Computed values

When AlAs (F-43m) is measured, the electron affinity is 3.5 eV (approximate value). With PBE, we obtain for a (110)-oriented zinc-blende AlAs surface (film 14.1 angstroms in thickness) an electron affinity of 4.37 eV.

Calculations on a 2D sheet of BiSbS3 (No. 8) (2-layer-thick film) with PBE+D3 (remark: doubtful) yield an electron affinity of 4.95 eV.

With PBE, we obtain for a (11-20)-oriented NaCaLaI6 surface (No. 149) (film 4.0 angstroms in thickness) an electron affinity of 3.74 eV.

Calculations on the (010) surface of Pb3HgSeTe3 (Amm2) (12.1 Å film) with PBEsol yield an electron affinity of 3.88 eV.